DFT results

B3LYP-D4/C-PCM with 12 explicit outer waters gives aqueous [Zr(C2O4)(OH)(H2O)4]⁺ (pentagonal bipyramidal, singlet, ligand bound by 2 carboxyl O; ligand, in any protonation state: oxalate) a dav(Zr–O_carboxyl) of 2.194 Å, a mean bond length ⟨Zr–OH⟩ of 1.965 Å, a mean Zr–O(water) bond distance of 2.236 Å, a H-bond count with outer waters (solute as donor) of 9 and a number of hydrogen bonds donated to the solute by outer-shell water molecules of 3.